Computed values

formula & space group & method & formation energy [eV per atom] \\
\hline
TlAsF$_6$ & No. 148 & r2SCAN+rVV10 & -2.4 \\
LaPdCd$_2$ intermetallic & No. 63 & DFT-r2SCAN & -0.6 \\
KAuZn$_2$ intermetallic & No. 166 & DFT (LDA) & -0.2 \\
Th$_3$PdAl$_5$ intermetallic & No. 189 & DFT-r2SCAN & -0.6 \\
Mg$_4$HgIn intermetallic & No. 38 & DFT-r2SCAN & -0.1 \\
Ba$_9$H$_4$F$_{14}$ & No. 107 & DFT-r2SCAN & -3.4 \\
CuMgAsSe$_4$ & No. 82 & r2SCAN+rVV10 & -0.4 \\
Cs2TeI2Cl4 & I4/mmm & r2SCAN+rVV10 & -1.4 \\
Rb$_2$CaH$_4$ (rubidium calcium hydride) & No. 139 & r2SCAN+rVV10 & -0.5 \\
SrBPO5 & P3121 & DFT-r2SCAN & -2.9 \\
ZrGeSb & No. 129 & DFT-r2SCAN & -0.6 \\
SrMg$_6$P$_2$ (strontium magnesium phosphide) & No. 123 & DFT-r2SCAN & -0.4 \\